{"formula": "α-cristobalite SiO₂(101) with a single-silanol density of 4.9 nm⁻²", "case": "band of the Si-O stretch of OH bonded to Si (mixed with the motion of the slab's own bonds; 2 modes per cell) at the reacting site after the step O-H* + BCl3 → O-BCl2* + HCl, 1.6 nm² surface cell", "xc": "PBEsol", "remark": "not checked against measurements; the product may have lower forms; rough, from few k-points", "infrared intensity (per cell, summed over both in-plane directions) [km/mol]": 110}